crystal; symmetry; experimental value; method; remark; energy of formation [eV/atom]
Hf2PtSe4Te2; Cm; -; r2SCAN+rVV10; doubtful: it includes the strain energy of another functional's geometry; -1.0
C2N2NbZr3; Cmmm; -; DFT-HSE06; -; -1.4
Bi2Mg6N; Fm-3m; -; MS0; -; -0.4
Ga2Li2SSe3; C2; -; rev-vdW-DF2; -; -1.0
BBaCuSe3; C2/m; -; MACE-MPA-0 (machine-learned potential); -; -0.7
Al3NbTi2; Cmmm; -; PET-OMAD-S (machine-learned potential); -; -0.4
Br2Cl4Fr2KSc; I4/mmm; -; DFT-PBEsol; -; -2.1
ZnHg7SSe7; P3m1; -; DFT-r2SCAN; -; -0.3
Ge3S2Se2Sn3Te2; Cm; -; DFT-PBEsol; -; -0.3
NbGe2; I4/mmm; NbGe2 (P6222): formation enthalpy = -20.8 kcal/mol, or -0.301 eV/atom (298 K); DFT-r2SCAN; -; -0.3
IrMoNiW; Pmmm; -; SevenNet-l3i5 (machine-learned potential); -; -0.2
Mg3O8Sb2; R-3m; -; DFT-HSE06; -; -2.0
AgF8Sr2Y; I4/mmm; -; MS0; -; -3.6
Ir3MgNb2; P4/mmm; -; PET-OMAD-S (machine-learned potential); -; -0.5
B2GaN2P; I-4m2; -; vdW-DF2; -; -0.2
Pb3Hg2Se5; R3m; -; DFT (LDA); -; -0.2